(101̄0)-oriented PbCa₂F₆ surface in P3̄m1, thickness t = 13.9 Å by PBE0@PBE -> computed VBM–CBM gap 6.88 eV
Ni₂CoGe₆ in Immm by rSCAN -> density of electronic states g(E) within roughly 0.4 eV on either side of the Fermi level 0.345 states/eV per atom